Relaxed structures from a DFT study of interstitial O in amorphous In-Ga-Zn oxide (In:Ga:Zn = 1:2:1)

They can include metastable forms and reference structures, such as a clean host or a free molecule. Learned potentials proposed many of the starting structures, and made any amorphous part.

A periodic cell (Ga36In18O100Zn18), relaxed in r2SCAN:
172
Lattice="12.9293 0 0 0 12.9293 0 0 0 12.9293" pbc="T T T"
Zn 5.073 2.239 0.014
O 11.454 5.905 0.04
O 7.429 6.289 0.053
O 6.19 11.236 0.147
In 5.649 5.355 0.424
Ga 4.766 12.447 0.444
Zn 12.572 7.462 0.454
In 9.404 5.91 0.571
O 4.481 7.401 0.646
Ga 2.439 10.814 0.577
O 0.961 3.945 0.728
Ga 7.896 11.922 0.692
In 5.277 9.365 0.752
O 0.657 0.626 1.011
O 11.518 9.057 0.992
O 3.686 4.693 1.094
Ga 11.991 1.519 1.246
O 10.277 0.954 1.38
O 9.256 7.915 1.365
O 5.091 0.974 1.508
O 1.149 7.845 1.501
In 2.741 6.642 1.555
O 4.028 10.985 1.597
O 1.178 10.832 1.881
O 7.537 2.32 2.441
O 6.067 4.895 2.446
O 9.165 4.966 2.452
O 7.779 12.438 2.499
Ga 0.787 12.522 2.512
Ga 0.887 3.608 2.592
Zn 7.829 8.199 2.616
Ga 10.526 8.826 2.582
O 6.077 8.87 2.573
Zn 0.563 9.185 2.727
Zn 9.113 1.246 2.844
O 12.346 2.497 2.764
Ga 6.191 1.096 3.042
Ga 7.622 4.068 2.972
O 9.014 9.771 3.084
O 2.472 2.884 3.235
In 4.172 4.287 3.221
O 0.433 5.102 3.519
O 11.051 7.191 3.476
Zn 3.64 11.485 3.451
O 12.19 12.79 3.459
O 3.348 6.205 3.561
O 2.143 12.825 3.732
O 4.94 2.461 3.848
O 11.819 9.624 3.782
Ga 9.701 5.991 3.892
Ga 8.306 11.219 3.868
O 4.716 0.019 4.08
Ga 3.31 1.414 4.103
O 8.314 7.136 4.202
Ga 5.627 9.373 4.281
Ga 11.833 1.57 4.427
O 0.983 8.161 4.423
O 3.849 9.837 4.41
O 10.004 1.789 4.489
O 6.679 10.816 4.683
O 7.04 1.05 4.811
O 7.653 4.143 4.829
In 1.635 6.086 4.928
Ga 12.056 7.926 4.885
In 11.634 11.358 4.944
O 9.596 11.955 4.931
Zn 12.034 4.669 5.005
Zn 4.644 6.628 5.22
O 10.173 4.962 5.316
O 12.674 2.926 5.407
O 5.981 7.946 5.389
In 6.07 2.977 5.542
O 4.81 4.713 5.525
In 2.323 9.239 5.66
O 0.848 10.789 5.742
Zn 1.295 12.691 5.713
In 5.907 12.446 5.823
In 8.835 0.821 5.937
O 2.494 1.413 5.92
O 12.647 6.344 5.913
Ga 7.741 7.52 5.869
O 12.33 0.439 5.963
O 2.041 4.391 6.167
O 2.974 7.209 6.189
Ga 1.233 2.81 6.434
Ga 8.701 4.4 6.382
O 11.07 8.368 6.386
O 5 1.634 6.928
O 8.264 9.004 6.874
O 8.091 6.109 7.031
O 4.295 11.875 6.99
O 7.659 12.35 6.958
O 7.493 2.831 7.142
Zn 3.636 4.796 7.068
O 11.435 11.267 7.082
Ga 3.499 0.559 7.438
Ga 11.427 0.151 7.58
O 9.938 1.222 7.716
In 10.148 9.732 7.683
In 12.143 7.148 7.801
O 2.358 9.429 7.778
O 1.739 12.523 7.785
O 4.598 8.414 7.982
In 0.601 10.681 7.983
O 9.543 4.267 8.092
O 0.935 2.49 8.228
Ga 2.925 7.479 8.164
Zn 4.367 10.38 8.199
Ga 6.172 2.181 8.308
Ga 7.156 8.817 8.341
O 5.761 7.614 8.378
O 1.125 6.853 8.537
O 3.677 5.777 8.635
O 12.067 9.189 8.703
Ga 7.626 11.879 8.711
Ga 8.887 6.051 8.763
O 6.405 10.416 8.79
Ga 9.736 2.655 8.939
O 9.353 11.082 9.04
O 6.498 0.565 9.085
Ga 1.194 0.836 9.082
O 12.37 12.902 9.125
O 10.664 6.566 9.177
O 3.187 1.109 9.278
O 5.218 3.39 9.318
O 8.252 7.854 9.431
Zn 5.35 5.361 9.504
Zn 0.164 3.529 9.709
O 11.343 2.556 9.81
O 7.625 5.357 10.042
Zn 3.489 2.941 10.134
O 4.049 10.889 10.124
O 2.973 7.962 10.248
O 1.001 10.426 10.241
O 8.401 2.431 10.342
In 1.377 6.224 10.473
Ga 12.395 9.409 10.519
O 1.987 4.111 10.619
Ga 2.663 9.76 10.639
Zn 3.786 12.742 10.602
Ga 11.851 1.016 10.728
O 12.459 5.094 10.706
O 7.661 11.77 10.689
O 0.79 1.204 10.883
Zn 6.08 10.537 10.854
In 7.058 0.832 11.028
Ga 11.202 6.543 11.011
Ga 9.578 11.384 10.966
In 7.301 7.279 11.195
O 10.317 0.168 11.279
Ga 7.772 3.987 11.281
O 5.259 6.131 11.272
O 12.701 7.739 11.271
O 10.882 10.04 11.284
Ga 3.986 7.382 11.724
O 9.679 7.449 11.744
O 5.846 8.801 11.666
O 5.145 0.54 11.754
O 3.263 2.526 12.227
O 6.27 3.561 12.272
O 2.446 6.175 12.277
O 9.218 3.996 12.431
O 2.994 9.455 12.445
Zn 1.867 1.145 12.511
O 11.719 2.316 12.495
Zn 12.265 4.189 12.526
In 9.593 1.897 12.553
Ga 2.46 4.204 12.567
O 2.944 12.362 12.561
Ga 10.023 9.067 12.766
O 8.991 10.683 12.778
O 7.903 0.704 12.878

A periodic cell (Ga36In18O100Zn18), relaxed in HSE06:
172
Lattice="12.9293 0 0 0 12.9293 0 0 0 12.9293" pbc="T T T"
Zn 5.07 2.239 0.004
O 11.438 5.911 0.028
O 7.434 6.265 0.044
O 6.211 11.247 0.163
In 5.651 5.357 0.423
Zn 12.572 7.468 0.439
Ga 4.79 12.452 0.449
In 9.403 5.909 0.575
O 4.469 7.42 0.639
Ga 2.462 10.818 0.578
O 0.96 3.963 0.742
In 5.308 9.368 0.747
Ga 7.921 11.926 0.685
O 0.651 0.608 1.007
O 11.51 9.051 0.996
O 3.686 4.715 1.085
Ga 12.003 1.526 1.235
O 10.293 0.979 1.367
O 9.255 7.907 1.362
O 5.105 0.977 1.51
O 1.138 7.808 1.518
In 2.75 6.65 1.556
O 4.051 10.979 1.589
O 1.209 10.829 1.887
O 6.054 4.882 2.438
O 7.523 2.321 2.461
O 9.146 4.978 2.455
O 7.849 12.416 2.49
Ga 0.785 12.512 2.51
Ga 0.885 3.614 2.605
Zn 7.834 8.181 2.634
Ga 10.525 8.809 2.583
O 6.083 8.87 2.567
Zn 0.561 9.178 2.718
Zn 9.097 1.221 2.817
O 12.372 2.472 2.766
Ga 7.614 4.07 2.98
Ga 6.158 1.143 3.066
O 9.02 9.738 3.107
O 2.478 2.898 3.233
In 4.168 4.296 3.22
Zn 3.643 11.495 3.441
O 0.42 5.088 3.547
O 11.04 7.186 3.494
O 12.198 12.768 3.465
O 3.329 6.196 3.552
O 2.142 12.834 3.723
O 11.821 9.615 3.781
O 4.925 2.478 3.869
Ga 9.694 5.983 3.901
Ga 8.319 11.199 3.86
O 4.708 0.039 4.083
Ga 3.294 1.424 4.111
O 8.309 7.12 4.22
Ga 5.625 9.379 4.271
Ga 11.829 1.557 4.42
O 0.979 8.157 4.431
O 3.851 9.852 4.42
O 10.001 1.741 4.471
O 6.676 10.825 4.662
O 7.029 1.057 4.826
O 7.637 4.138 4.833
In 1.62 6.088 4.928
Ga 12.055 7.924 4.889
In 11.641 11.345 4.94
O 9.6 11.912 4.948
Zn 12.024 4.663 5.042
Zn 4.638 6.637 5.219
O 10.154 4.942 5.315
O 12.656 2.91 5.418
O 5.984 7.952 5.369
O 4.798 4.721 5.521
In 6.057 2.992 5.56
In 2.322 9.234 5.649
O 0.851 10.781 5.738
Zn 1.289 12.685 5.711
In 5.91 12.444 5.809
In 8.843 0.781 5.912
O 2.484 1.415 5.92
O 12.641 6.349 5.928
Ga 7.734 7.523 5.878
O 12.327 0.432 5.954
O 2.014 4.392 6.164
O 2.964 7.205 6.181
Ga 1.219 2.807 6.434
Ga 8.678 4.408 6.392
O 11.09 8.381 6.394
O 4.979 1.664 6.945
O 8.276 8.995 6.888
O 8.09 6.116 7.04
O 4.316 11.895 6.994
O 7.647 12.357 6.952
Zn 3.609 4.808 7.053
O 11.446 11.269 7.074
O 7.446 2.888 7.164
Ga 3.498 0.565 7.435
Ga 11.424 0.154 7.565
O 9.93 1.222 7.691
In 10.157 9.745 7.667
In 12.141 7.159 7.809
O 2.346 9.42 7.754
O 1.737 12.517 7.777
O 4.598 8.428 7.964
In 0.609 10.669 7.964
O 9.53 4.263 8.095
O 0.944 2.489 8.228
Ga 2.923 7.489 8.159
Zn 4.385 10.393 8.2
Ga 6.154 2.194 8.32
O 5.744 7.654 8.333
Ga 7.164 8.819 8.348
O 1.119 6.865 8.547
O 3.677 5.79 8.619
O 12.068 9.199 8.696
Ga 7.635 11.884 8.704
Ga 8.88 6.045 8.773
O 6.422 10.421 8.796
Ga 9.728 2.65 8.93
O 9.355 11.076 9.029
O 6.531 0.587 9.086
Ga 1.191 0.829 9.07
O 12.365 12.919 9.105
O 10.662 6.566 9.173
O 3.18 1.089 9.279
O 5.198 3.38 9.351
O 8.226 7.834 9.44
Zn 5.313 5.339 9.532
Zn 0.151 3.529 9.703
O 11.336 2.55 9.797
Zn 3.465 2.916 10.149
O 7.641 5.351 10.066
O 4.053 10.882 10.123
O 2.977 7.966 10.249
O 1.006 10.418 10.218
O 8.412 2.432 10.357
In 1.367 6.218 10.467
Ga 12.399 9.414 10.508
O 1.98 4.115 10.632
Ga 2.664 9.761 10.634
Zn 3.805 12.733 10.608
Ga 11.856 1.013 10.708
O 12.458 5.104 10.702
O 7.683 11.78 10.68
O 0.789 1.182 10.872
Zn 6.117 10.533 10.854
In 7.079 0.828 11.027
Ga 11.197 6.553 11.007
Ga 9.594 11.385 10.959
In 7.303 7.271 11.206
O 10.334 0.166 11.274
Ga 7.78 3.986 11.302
O 5.256 6.154 11.279
O 12.696 7.744 11.262
O 10.895 10.046 11.282
Ga 3.95 7.365 11.734
O 9.681 7.46 11.743
O 5.914 8.819 11.696
O 5.168 0.543 11.754
O 3.249 2.527 12.239
O 6.266 3.575 12.281
O 2.433 6.179 12.268
O 2.973 9.459 12.436
Zn 1.861 1.126 12.506
In 9.614 1.898 12.541
O 11.732 2.325 12.489
O 9.216 3.983 12.454
Zn 12.265 4.202 12.53
Ga 2.452 4.206 12.575
O 2.969 12.366 12.57
Ga 10.027 9.069 12.762
O 9.005 10.685 12.767
O 7.932 0.704 12.865

A periodic cell (Ga36In18O100Zn18, charge -1, net moment 1 μB), relaxed in r2SCAN:
172
Lattice="12.9293 0 0 0 12.9293 0 0 0 12.9293" pbc="T T T"
Zn 5.044 2.223 0.02
O 6.203 11.212 0.164
Zn 12.551 7.5 0.411
Ga 4.735 12.393 0.447
In 9.421 5.753 0.559
O 6.987 7.846 0.62
Ga 2.425 10.715 0.585
In 5.658 5.823 0.673
Ga 7.889 11.928 0.681
O 0.981 4.059 0.759
O 4.279 7.545 0.78
In 5.45 9.332 0.874
O 11.409 9.02 0.995
O 0.726 0.647 1.062
O 3.743 4.768 1.111
Ga 12.055 1.54 1.254
O 10.348 0.967 1.37
O 5.093 0.938 1.499
O 9.326 7.716 1.451
In 2.606 6.6 1.633
O 1.026 7.81 1.597
O 4.03 10.886 1.586
O 1.19 10.788 1.936
O 7.54 2.322 2.418
O 9.178 4.942 2.479
O 6.103 4.981 2.521
Zn 7.76 8.153 2.477
O 7.743 12.426 2.508
Ga 0.842 12.5 2.527
Ga 0.921 3.644 2.618
Ga 10.521 8.787 2.642
Zn 9.148 1.279 2.794
O 12.378 2.535 2.774
O 6.07 8.929 2.805
Zn 0.586 9.171 2.846
Ga 6.23 1.044 3.019
Ga 7.634 4.053 2.982
O 8.958 9.743 2.951
O 2.502 2.879 3.236
In 4.182 4.297 3.252
Zn 3.705 11.452 3.444
O 11.079 7.164 3.527
O 12.246 12.796 3.469
O 0.531 5.111 3.622
O 3.329 6.187 3.63
O 2.201 12.799 3.747
O 4.981 2.458 3.807
O 11.794 9.604 3.822
Ga 8.281 11.17 3.837
Ga 9.685 6 3.912
O 4.78 0.002 4.06
Ga 3.363 1.4 4.085
O 8.337 7.206 4.197
Ga 11.887 1.582 4.432
O 10.052 1.759 4.463
O 0.98 8.152 4.535
Ga 5.633 9.374 4.497
O 3.866 9.882 4.53
O 7.099 1.055 4.798
O 7.698 4.138 4.825
O 6.738 10.806 4.812
In 11.644 11.371 4.946
O 9.59 11.899 4.884
Zn 12.049 4.674 5.022
Ga 12.048 7.892 4.963
In 1.697 6.075 5.116
O 10.185 4.957 5.319
Zn 4.674 6.558 5.327
O 12.749 2.938 5.416
In 6.116 2.962 5.512
O 6.001 7.886 5.505
O 4.824 4.655 5.567
In 2.33 9.261 5.743
Zn 1.321 12.693 5.707
O 0.823 10.788 5.764
In 8.891 0.779 5.911
O 2.534 1.429 5.9
Ga 7.789 7.524 5.899
In 5.956 12.486 5.862
O 12.347 0.431 5.962
O 12.65 6.322 5.987
O 3.069 7.289 6.267
Ga 1.311 2.841 6.447
O 2.168 4.419 6.375
Ga 8.725 4.375 6.414
O 10.961 8.302 6.413
O 5.062 1.56 6.853
O 8.056 6.071 7.023
O 4.309 11.876 6.955
O 7.695 12.412 7.028
O 8.122 8.947 7.05
O 11.369 11.258 7.067
O 7.478 2.888 7.156
Zn 3.838 4.612 7.313
Ga 3.528 0.553 7.407
Ga 11.431 0.144 7.577
O 9.987 1.259 7.675
In 10.049 9.727 7.689
O 1.775 12.517 7.741
O 2.377 9.465 7.849
In 12.102 7.123 7.876
In 0.557 10.698 7.988
O 9.598 4.27 8.104
O 4.92 8.573 8.056
O 0.991 2.486 8.231
Ga 3.24 7.595 8.213
Zn 4.33 10.428 8.206
Ga 6.14 2.208 8.276
Ga 6.72 8.802 8.334
O 1.135 6.839 8.511
O 4.023 5.946 8.633
O 12 9.181 8.678
Ga 8.712 6.018 8.798
Ga 7.632 11.957 8.795
O 6.415 10.534 8.926
Ga 1.236 0.817 9.042
Ga 9.812 2.66 8.965
O 4.946 3.466 8.968
O 6.476 0.663 9.142
O 9.361 11.115 9.07
O 12.424 12.857 9.081
O 3.219 1.108 9.241
O 10.468 6.678 9.214
O 7.663 7.669 9.438
Zn 0.191 3.575 9.662
Zn 5.478 5.268 9.722
O 11.466 2.497 9.77
O 7.519 5.131 9.958
Zn 3.417 2.927 10.112
O 3.929 10.913 10.108
O 2.961 7.986 10.19
O 0.891 10.46 10.189
O 8.63 2.366 10.397
In 1.364 6.289 10.453
Ga 12.319 9.417 10.488
O 1.981 4.161 10.612
O 12.417 5.128 10.637
Ga 2.552 9.781 10.564
Zn 3.751 12.742 10.593
Ga 11.967 0.974 10.723
O 7.694 11.912 10.75
O 0.9 1.088 10.865
Zn 6.052 10.63 10.914
Ga 11.124 6.541 10.999
Ga 9.56 11.403 10.979
In 7.002 1.02 11.102
O 10.488 0.078 11.324
O 12.616 7.757 11.257
O 10.804 9.989 11.275
Ga 7.856 3.993 11.418
In 7.223 7.306 11.431
O 5.203 6.2 11.462
O 5.542 8.869 11.618
O 5.099 0.423 11.771
O 6.345 2.99 11.793
O 9.527 7.434 11.765
Ga 3.926 7.573 11.786
O 3.251 2.57 12.229
O 2.385 6.235 12.293
In 9.702 1.791 12.449
O 9.472 3.883 12.399
O 2.671 9.358 12.362
Zn 1.913 1.115 12.53
O 11.868 2.275 12.468
Zn 12.266 4.186 12.468
Ga 2.49 4.28 12.573
O 7.499 5.487 12.642
O 2.905 12.301 12.625
Ga 9.952 9.049 12.752
O 8.953 10.647 12.79
O 7.982 0.683 12.903
O 11.441 5.925 12.909

A periodic cell (Ga36In18O100Zn18, charge -1, net moment 1 μB), relaxed in r2SCAN:
172
Lattice="12.9293 0 0 0 12.9293 0 0 0 12.9293" pbc="T T T"
Zn 5.019 2.173 0.05
O 11.503 5.886 0.049
O 6.273 11.249 0.141
O 7.814 8.697 0.154
In 5.593 5.301 0.402
Zn 12.519 7.523 0.444
Ga 4.776 12.364 0.449
In 9.484 5.764 0.614
Ga 2.502 10.673 0.598
O 0.949 3.958 0.749
O 4.542 7.441 0.687
Ga 7.939 12.032 0.684
In 5.672 9.296 0.8
O 11.248 8.969 0.925
O 0.669 0.572 1.023
O 3.656 4.706 1.112
Ga 12.026 1.506 1.247
O 10.303 0.969 1.373
O 5.076 0.897 1.521
In 2.757 6.714 1.532
O 9.132 7.566 1.62
O 1.067 7.809 1.574
O 4.116 10.84 1.567
O 1.251 10.764 1.938
O 6.061 4.916 2.438
O 7.518 2.313 2.458
O 9.2 4.861 2.52
Ga 0.822 12.466 2.515
O 7.751 12.46 2.517
Ga 0.888 3.625 2.613
Ga 10.468 8.758 2.596
O 6.026 8.761 2.734
Zn 9.136 1.309 2.82
O 12.374 2.472 2.776
Zn 7.756 8.085 2.824
Zn 0.594 9.156 2.83
Ga 6.21 1.045 3.041
Ga 7.596 4.058 2.991
O 8.95 9.718 3.032
O 2.472 2.879 3.248
In 4.155 4.293 3.234
Zn 3.691 11.449 3.4
O 11.044 7.143 3.509
O 12.231 12.749 3.473
O 0.442 5.08 3.603
O 3.315 6.225 3.566
O 2.181 12.793 3.728
O 4.945 2.442 3.816
O 11.783 9.581 3.773
Ga 8.297 11.194 3.831
Ga 9.707 5.922 3.943
Ga 3.33 1.391 4.082
O 4.747 12.917 4.073
Ga 11.865 1.542 4.435
O 8.373 7.092 4.362
Ga 5.61 9.365 4.404
O 10.034 1.756 4.486
O 0.958 8.159 4.525
O 3.844 9.864 4.483
O 6.697 10.804 4.711
O 7.054 1.054 4.83
O 7.648 4.144 4.843
Ga 12.006 7.9 4.937
O 9.589 11.908 4.903
In 1.642 6.105 5
In 11.629 11.327 4.952
Zn 12.037 4.64 5.072
Zn 4.651 6.612 5.168
O 12.713 2.897 5.424
O 10.172 4.909 5.384
In 6.066 2.966 5.524
O 4.786 4.692 5.467
O 5.995 7.902 5.451
In 2.329 9.245 5.73
Zn 1.293 12.679 5.713
O 0.824 10.772 5.764
In 5.929 12.447 5.841
In 8.86 0.786 5.926
O 2.506 1.408 5.903
O 12.313 0.405 5.971
O 12.629 6.333 5.963
Ga 7.747 7.497 5.99
O 2.075 4.42 6.244
O 3.057 7.247 6.237
Ga 1.282 2.817 6.436
Ga 8.676 4.369 6.441
O 10.973 8.325 6.414
O 5.005 1.634 6.913
O 8.108 8.969 7.049
O 4.3 11.887 6.975
O 7.674 12.357 6.977
Zn 3.693 4.833 7.101
O 7.993 6.044 7.101
O 11.384 11.238 7.083
O 7.458 2.877 7.156
Ga 3.508 0.561 7.424
Ga 11.39 0.125 7.592
O 9.933 1.241 7.721
In 10.053 9.715 7.714
O 2.387 9.447 7.834
O 1.747 12.512 7.756
In 12.142 7.13 7.862
In 0.562 10.681 7.995
O 9.551 4.263 8.138
O 4.923 8.547 8.057
O 0.982 2.502 8.232
Ga 3.234 7.573 8.206
Zn 4.318 10.412 8.206
Ga 6.151 2.198 8.307
Ga 6.72 8.8 8.345
O 1.182 6.821 8.516
O 4.04 5.887 8.571
O 12.021 9.169 8.683
Ga 8.766 6.023 8.829
Ga 7.647 11.928 8.754
O 6.401 10.535 8.901
Ga 9.743 2.661 9
O 9.386 11.177 9.035
O 6.529 0.615 9.101
Ga 1.213 0.826 9.053
O 12.393 12.904 9.099
O 10.529 6.665 9.192
O 3.195 1.095 9.262
O 5.142 3.338 9.326
O 7.75 7.731 9.426
Zn 0.181 3.599 9.649
Zn 5.504 5.23 9.667
O 11.406 2.565 9.789
O 7.566 5.216 10.039
O 3.925 10.902 10.118
Zn 3.44 2.908 10.164
O 3.004 7.97 10.181
O 0.888 10.433 10.211
O 8.472 2.446 10.44
In 1.387 6.303 10.482
Ga 12.292 9.402 10.508
O 1.989 4.154 10.622
Ga 2.554 9.754 10.587
Zn 3.74 12.732 10.615
Ga 11.941 1.046 10.726
O 12.444 5.132 10.66
O 7.698 11.866 10.741
O 0.874 1.124 10.874
Zn 6.062 10.617 10.879
Ga 11.165 6.537 11.014
Ga 9.592 11.466 10.974
In 7.023 0.943 11.056
O 10.411 0.195 11.248
O 10.701 9.934 11.184
O 5.253 6.187 11.345
O 12.659 7.756 11.271
In 7.308 7.345 11.404
Ga 7.812 4.087 11.496
O 5.6 8.862 11.597
Ga 4.043 7.564 11.744
O 5.12 0.482 11.759
O 9.639 7.345 11.771
O 6.216 3.446 12.241
O 3.223 2.524 12.252
O 2.443 6.218 12.296
O 2.723 9.31 12.376
Zn 1.892 1.082 12.54
In 9.659 1.841 12.482
O 11.818 2.276 12.474
O 9.397 3.914 12.455
Zn 12.274 4.174 12.489
Ga 2.436 4.237 12.576
O 2.949 12.279 12.625
O 7.533 5.75 12.747
Ga 9.753 9.111 12.708
O 7.886 0.812 12.907
O 9.216 10.985 12.853

A periodic cell (Ga36In18O100Zn18, charge -1, net moment 1 μB), relaxed in HSE06:
172
Lattice="12.9293 0 0 0 12.9293 0 0 0 12.9293" pbc="T T T"
Zn 5.019 2.171 0.035
O 11.477 5.896 0.042
O 7.812 8.698 0.157
O 6.277 11.246 0.15
In 5.599 5.3 0.399
Zn 12.517 7.526 0.437
Ga 4.792 12.371 0.451
In 9.47 5.773 0.617
Ga 2.509 10.693 0.595
O 4.529 7.453 0.684
Ga 7.949 12.024 0.681
O 0.952 3.975 0.761
In 5.654 9.301 0.801
O 11.261 8.975 0.938
O 0.66 0.56 1.025
O 3.66 4.72 1.103
Ga 12.03 1.511 1.243
O 10.31 0.988 1.368
O 5.092 0.899 1.519
In 2.761 6.712 1.521
O 9.136 7.592 1.584
O 1.067 7.783 1.578
O 4.12 10.853 1.563
O 1.268 10.767 1.943
O 6.051 4.902 2.428
O 7.511 2.311 2.476
O 9.174 4.883 2.518
O 7.785 12.448 2.513
Ga 0.817 12.462 2.518
Ga 0.887 3.627 2.623
Ga 10.471 8.753 2.599
O 6.035 8.778 2.723
Zn 9.124 1.283 2.812
O 12.394 2.452 2.78
Zn 7.767 8.09 2.813
Zn 0.592 9.147 2.818
Ga 7.587 4.056 2.995
O 8.963 9.709 3.05
Ga 6.19 1.07 3.056
O 2.477 2.888 3.248
In 4.153 4.295 3.228
Zn 3.688 11.456 3.402
O 11.033 7.148 3.524
O 12.236 12.733 3.484
O 0.432 5.068 3.623
O 3.298 6.212 3.553
O 2.176 12.802 3.727
O 4.935 2.45 3.83
O 11.789 9.576 3.781
Ga 8.301 11.185 3.829
Ga 9.697 5.926 3.945
O 4.74 0.001 4.079
Ga 3.319 1.398 4.092
Ga 11.86 1.533 4.436
O 8.365 7.093 4.36
Ga 5.611 9.369 4.394
O 10.03 1.72 4.481
O 0.958 8.153 4.528
O 3.847 9.87 4.491
O 6.693 10.81 4.701
O 7.045 1.054 4.842
O 7.631 4.14 4.843
Ga 12.007 7.899 4.942
O 9.589 11.885 4.914
In 1.631 6.101 4.996
In 11.628 11.319 4.951
Zn 12.027 4.637 5.099
Zn 4.644 6.615 5.152
O 12.699 2.886 5.436
O 10.154 4.898 5.372
O 5.995 7.904 5.432
In 6.053 2.972 5.534
O 4.777 4.695 5.457
In 2.331 9.231 5.719
Zn 1.287 12.671 5.717
O 0.832 10.756 5.774
In 5.929 12.446 5.833
In 8.861 0.756 5.914
O 2.498 1.411 5.908
O 12.312 0.398 5.967
O 12.625 6.338 5.974
Ga 7.741 7.5 5.986
O 2.055 4.422 6.243
O 3.052 7.237 6.23
Ga 1.272 2.817 6.439
Ga 8.658 4.374 6.439
O 10.989 8.332 6.424
O 4.988 1.656 6.928
O 4.317 11.906 6.984
O 7.664 12.356 6.973
Zn 3.676 4.853 7.082
O 7.999 6.052 7.099
O 8.119 8.956 7.058
O 11.389 11.238 7.075
O 7.419 2.914 7.165
Ga 3.505 0.567 7.426
Ga 11.391 0.123 7.582
O 9.928 1.234 7.705
In 10.064 9.723 7.702
O 2.401 9.435 7.813
O 1.742 12.506 7.756
In 12.141 7.136 7.868
O 4.938 8.554 8.043
In 0.581 10.662 7.982
O 9.536 4.252 8.13
O 0.984 2.501 8.234
Ga 3.259 7.584 8.204
Zn 4.33 10.416 8.206
Ga 6.139 2.204 8.317
Ga 6.732 8.799 8.349
O 1.162 6.827 8.537
O 4.048 5.895 8.558
O 12.025 9.176 8.677
Ga 7.653 11.922 8.747
Ga 8.765 6.012 8.828
O 6.413 10.529 8.906
Ga 1.206 0.823 9.047
Ga 9.736 2.654 8.992
O 9.385 11.16 9.031
O 6.562 0.627 9.1
O 12.383 12.922 9.089
O 10.533 6.645 9.19
O 3.185 1.083 9.263
O 5.14 3.33 9.356
O 7.731 7.713 9.433
Zn 0.172 3.599 9.652
Zn 5.5 5.226 9.671
O 11.396 2.566 9.784
O 7.575 5.207 10.043
O 3.931 10.901 10.117
Zn 3.428 2.898 10.171
O 3.018 7.975 10.183
O 0.901 10.42 10.186
O 8.479 2.442 10.446
In 1.384 6.299 10.484
Ga 12.301 9.405 10.498
O 1.985 4.156 10.631
Ga 2.564 9.754 10.589
Zn 3.756 12.731 10.619
Ga 11.934 1.048 10.712
O 12.447 5.139 10.671
O 7.711 11.858 10.733
O 0.862 1.113 10.868
Zn 6.076 10.605 10.88
Ga 11.165 6.544 11.014
Ga 9.604 11.464 10.973
In 7.05 0.921 11.052
O 10.414 0.198 11.25
O 10.731 9.954 11.194
O 12.656 7.761 11.267
O 5.26 6.187 11.352
In 7.312 7.345 11.407
Ga 7.81 4.081 11.499
O 5.61 8.857 11.612
Ga 4.049 7.556 11.74
O 5.145 0.484 11.756
O 9.642 7.371 11.758
O 3.213 2.525 12.26
O 6.219 3.465 12.265
O 2.446 6.221 12.283
O 2.714 9.333 12.376
Zn 1.879 1.076 12.537
In 9.667 1.846 12.484
O 11.818 2.287 12.477
O 9.374 3.909 12.479
Zn 12.275 4.189 12.501
Ga 2.434 4.239 12.579
O 2.967 12.292 12.626
O 7.532 5.767 12.745
Ga 9.774 9.109 12.712
O 9.214 10.97 12.842
O 7.908 0.799 12.895
